First-principles data

r2SCAN+rVV10 run on W(110) (clean surface), reaction ZrCp(NMe2)3 → Zr(C5H5)(NMe2)2* + NMe2* (ZrCp(NMe2)3 = (cyclopentadienyl)tris(dimethylamido)zirconium) at a full inhibitor layer of butanethiol (bound by BuSH → C4H9S* + ½ H2; 6.1 per nm²), less one molecule per cell,, 1.48 nm² surface unit cell (remark: not checked against measurements; a surface atom is drawn up, over an unknown barrier; from a constrained structure, not a true saddle; the reference layer relaxed to a lower form) finished: transition-state energy (relative to the separated reactants) = 5.65 eV, activation barrier (from the adsorbed state) = 6.29 eV, shift of the transition-state energy by the inhibitor (inhibited less uninhibited surface, each at its best site) = 8.93 eV
rev-vdW-DF2//r2SCAN+rVV10 run on bare Cu(111), reaction [C7H8N]* + Ru(EtCp)2 → EtCp* + [C7H8N]Ru(EtCp) (Ru(EtCp)2 = bis(ethylcyclopentadienyl)ruthenium) at a full inhibitor layer of p-toluidine (bound by toluidine → C7H8N* + ½ H2; 4.0 per nm²), 1.48 nm² cell (remark: not checked against measurements; a higher saddle may lie on the way; a surface atom is drawn up, over an unknown barrier; an inhibitor lifts off the surface, over an unknown barrier; from a constrained structure, not a true saddle; the products lie above the transition state) finished: transition-state energy (relative to the separated reactants) = 3.56 eV
r2SCAN+rVV10 run on clean TiN(100), reaction [C6H13BO2]* + Ru(tmm)(CO)3 → [C6H13BO2]Ru(tmm)(CO)2* + CO (Ru(tmm)(CO)3 = tricarbonyl(trimethylenemethane)ruthenium) at a full inhibitor layer of pinacolborane (bound by HBpin → HBpin*; 2.2 per nm²), 1.78 nm² surface unit cell (remark: not checked against measurements; a structure isn't fully relaxed; from a constrained structure, not a true saddle; other bonds change too) finished: transition-state energy (relative to the separated reactants) = 3.50 eV, activation barrier (from the adsorbed state) = 3.91 eV
HSE06-D3(BJ)//r2SCAN+rVV10 run on amorphous HfO2 with 6.7 OH per nm², reaction O-H* + LaCp3 → O-La(C5H5)2* + CpH (LaCp3 = tris(cyclopentadienyl)lanthanum) at a full inhibitor layer of (dimethylamino)trimethylsilane (bound by SiMe3(NMe2) + H* → SiC3H9* + C2H7N; 2.5 per nm²), less one molecule per cell,, 1.19 nm² cell (remark: not checked against measurements; one patch of a glass that a learned potential made) finished: transition-state energy (relative to the separated reactants) = -0.31 eV, activation barrier (from the adsorbed state) = 1.20 eV, shift of the transition-state energy by the inhibitor (inhibited less uninhibited surface, each at its best site) = 1.03 eV, reaction energy (from the separated reactants to the adsorbed products) = -0.84 eV, reaction energy (from the separated reactants to the separated products) = -1.63 eV
HSE06-D3(BJ)//r2SCAN+rVV10 run on (0001) surface of wurtzite CoO bearing 5.7 bridging OH groups per square nanometre, representing cobalt native oxide, reaction Ru(tmm)(CO)3 → C7H5O3Ru* + H* (by C-H scission, and then H2O leaves to the gas; Ru(tmm)(CO)3 = tricarbonyl(trimethylenemethane)ruthenium) at a full inhibitor layer of ethanol (bound by EtOH + OH* → C2H5O* + H2O; 5.7 per nm²), less one molecule per cell,, 1.40 nm² surface unit cell (remark: not checked against measurements; from a constrained structure, not a true saddle; the inhibitors move aside, over an unknown barrier) finished: transition-state energy (relative to the separated reactants) = 2.00 eV, activation barrier (from the adsorbed state) = 2.42 eV, shift of the transition-state energy by the inhibitor (inhibited less uninhibited surface, each at its best site) = 1.74 eV
optB88-vdW//r2SCAN+rVV10 run on clean C54-TiSi2(001), reaction MoCl5 → MoCl4* + Cl* at a full inhibitor layer of bis(dimethylamino)dimethylsilane (bound by SiMe2(NMe2)2 → SiC4H12N* + C2H6N*; 1.3 per nm²), less one molecule per cell,, 1.57 nm² surface unit cell (remark: not checked against measurements; its electronic state is in doubt; the slab has a lower form) finished: transition-state energy (relative to the separated reactants) = -7.32 eV, activation barrier (from the adsorbed state) = 0.08 eV, shift of the transition-state energy by the inhibitor (inhibited less uninhibited surface, each at its best site) = -0.52 eV, reaction energy (from the separated reactants to the adsorbed products) = -7.62 eV
optB88-vdW//r2SCAN+rVV10 run on Ru(0001) (clean surface), reaction HfCl4 → HfCl3* + Cl* at a full inhibitor layer of 1,2-ethanedithiol (bound by ethanedithiol → C2H5S2* + ½ H2; 3.2 per nm²), less one molecule per cell,, 1.57 nm² surface unit cell (remark: not checked against measurements; from a constrained structure, not a true saddle) finished: transition-state energy (relative to the separated reactants) = -2.35 eV, activation barrier (from the adsorbed state) = 0.20 eV, shift of the transition-state energy by the inhibitor (inhibited less uninhibited surface, each at its best site) = -0.10 eV
rev-vdW-DF2//r2SCAN+rVV10 run on hydroxylated wz-ZnO(0001) slab with a bridging OH surface density of 5.6 nm⁻², reaction Ru(EtCp)2 → Ru(EtCp)* + EtCp* (Ru(EtCp)2 = bis(ethylcyclopentadienyl)ruthenium) at a full inhibitor layer of (dimethylamino)trimethylsilane (bound by SiMe3(NMe2) + H* → SiC3H9* + C2H7N; 2.8 per nm²), 1.44 nm² surface unit cell (remark: not checked against measurements; from a constrained structure, not a true saddle; other bonds change too; the polar slab has an unscreened field) finished: transition-state energy (relative to the separated reactants) = 5.52 eV, activation barrier (from the adsorbed state) = 5.98 eV, shift of the transition-state energy by the inhibitor (inhibited less uninhibited surface, each at its best site) = 4.74 eV
optB88-vdW//r2SCAN+rVV10 run on pristine Si–Co–Si trilayer-terminated CoSi2(111), reaction [C6H5N]H* + HfCl4 → [C6H5N]HfCl3* + HCl at a full inhibitor layer of aniline (bound by aniline → C6H6N* + H*; 3.6 per nm²), 1.10 nm² surface unit cell (remark: not checked against measurements; from a constrained structure, not a true saddle; the true top may be higher) finished: transition-state energy (relative to the separated reactants) = 0.83 eV, activation barrier (from the adsorbed state) = 1.57 eV
HSE06-D3(BJ)//r2SCAN+rVV10 run on OH-terminated amorphous SiO2 (4.1 OH nm⁻²), reaction O-[C3H9Si]* + Y(MeCp)3 → O-Y(MeCp)2* + [C3H9Si]MeCp (Y(MeCp)3 = tris(methylcyclopentadienyl)yttrium) at a full inhibitor layer of (dimethylamino)trimethylsilane (bound by SiMe3(NMe2) + H* → SiC3H9* + C2H7N; 2.8 per nm²), less one molecule per cell,, 1.45 nm² surface unit cell (remark: not checked against measurements; a higher saddle may lie on the way; from a constrained structure, not a true saddle; one patch of a glass that a learned potential made; the slab has a lower form) finished: transition-state energy (relative to the separated reactants) = 2.62 eV, activation barrier (from the adsorbed state) = 3.65 eV
r2SCAN+rVV10 run on Ir(111) (clean surface), reaction HfCl4 → HfCl3* + Cl* at a full inhibitor layer of aniline (bound by aniline → aniline*; 1.3 per nm²), 1.59 nm² surface unit cell (remark: not checked against measurements) finished: transition-state energy (relative to the separated reactants) = -2.44 eV, activation barrier (from the adsorbed state) = 0.54 eV, shift of the transition-state energy by the inhibitor (inhibited less uninhibited surface, each at its best site) = -0.66 eV, reaction energy (from the separated reactants to the adsorbed products) = -2.88 eV
rev-vdW-DF2//r2SCAN+rVV10 run on amorphous Ta2O5 with 4.7 OH per nm², carrying the product of Ru(PhEt)(Et-chd) → RuC8H12* + C8H10* (and then C8H10 leaves to the gas), reaction Ru(Et-chd)* + H2 → Ru(H2)* + Et-chd (with the co-reactant's H-H bond parted), 1.27 nm² surface unit cell (remark: not checked against measurements; a barrierless path may exist; a higher saddle may lie on the way; a lower path may exist; one patch of a glass that a learned potential made; the precursor's own reaction is doubtful; the slab has a lower form) finished: transition-state energy (relative to the separated reactants) = 1.27 eV
rev-vdW-DF2//r2SCAN+rVV10 run on bare Co(0001), reaction Ru(EtCp)2 → C14H17Ru* + H* (by C-H scission; Ru(EtCp)2 = bis(ethylcyclopentadienyl)ruthenium) at a full inhibitor layer of trimethoxy(propyl)silane (bound by Si(nPr)(OMe)3 → SiC6H15O3* + ½ H2; 1.4 per nm²), 1.47 nm² cell (remark: not checked against measurements; an unconfirmed saddle; the inhibitors move aside, over an unknown barrier) finished: transition-state energy (relative to the separated reactants) = 0.22 eV, activation barrier (from the adsorbed state) = 1.00 eV, shift of the transition-state energy by the inhibitor (inhibited less uninhibited surface, each at its best site) = 0.61 eV
rev-vdW-DF2//r2SCAN+rVV10 run on non-crystalline Al2O3 with an areal fluorine density of 7.2 atoms nm⁻², reaction Mo(PhEt)2 → Mo(PhEt)* + PhEt (Mo(PhEt)2 = bis(ethylbenzene)molybdenum), 2.22 nm² surface unit cell (remark: r2SCAN+rVV10 missed its lab check on barriers; a higher saddle may lie on the way; a lower path may exist; a structure isn't fully relaxed; one patch of a glass that a learned potential made; the saddle covers only part of the step; the slab has a lower form) finished: transition-state energy (relative to the separated reactants) = 1.07 eV
r2SCAN+rVV10 run on NH2/H-terminated Si(100)-(2×1) (one of each per dimer, all NH2 on the same side of the dimer row), reaction Si-H* + Hf(MeCp)2Me(OMe) → Si-Hf(MeCp)2(OMe)* + CH4 (Hf(MeCp)2Me(OMe) = methoxo(methyl)bis(methylcyclopentadienyl)hafnium), 1.18 nm² surface unit cell (remark: this method missed its lab check on barriers) finished: transition-state energy (relative to the separated reactants) = 0.76 eV
r2SCAN+rVV10 run on hydroxylated rutile SnO2(110), with 4.7 terminal OH and 4.7 bridging OH per nm², reaction O-H* + Ru(tmm)(CO)3 → O-Ru(CO)3(tmm·H)* (Ru(tmm)(CO)3 = tricarbonyl(trimethylenemethane)ruthenium) at a full inhibitor layer of (dimethylamino)trimethylsilane (bound by SiMe3(NMe2) + H* → SiC3H9* + C2H7N; 2.3 per nm²), less one molecule per cell,, 1.29 nm² cell (remark: not checked against measurements; sensitive to the slab's thickness) finished: transition-state energy (relative to the separated reactants) = 0.71 eV, activation barrier (from the adsorbed state) = 1.43 eV, shift of the transition-state energy by the inhibitor (inhibited less uninhibited surface, each at its best site) = 0.06 eV, reaction energy (from the separated reactants to the adsorbed products) = -0.57 eV
rev-vdW-DF2//r2SCAN+rVV10 run on bare Mo(110), reaction MoCl5 → MoCl4* + Cl* at a full inhibitor layer of CF3C2H4SH (bound by CF3C2H4SH → C3H4SF3* + ½ H2; 5.9 per nm²), 1.54 nm² cell (remark: not checked against measurements; the top may be a constrained point on the way into the layer) finished: transition-state energy (relative to the separated reactants) = 5.38 eV
rev-vdW-DF2//r2SCAN+rVV10 run on amorphous MoO3 surface bearing 4.1 OH groups per square nanometer, a model of the native oxide on Mo metal, reaction Ru(EtCp)2 → C14H17Ru* + H* (by C-H scission; Ru(EtCp)2 = bis(ethylcyclopentadienyl)ruthenium) at a full inhibitor layer of bis(dimethylamino)dimethylsilane (bound by SiMe2(NMe2)2 + H* → SiC4H12N* + C2H7N; 2.0 per nm²), 1.46 nm² surface unit cell (remark: not checked against measurements; a structure isn't fully relaxed; from a constrained structure, not a true saddle; one patch of a glass that a learned potential made) finished: transition-state energy (relative to the separated reactants) = 1.12 eV, activation barrier (from the adsorbed state) = 1.80 eV, shift of the transition-state energy by the inhibitor (inhibited less uninhibited surface, each at its best site) = 0.86 eV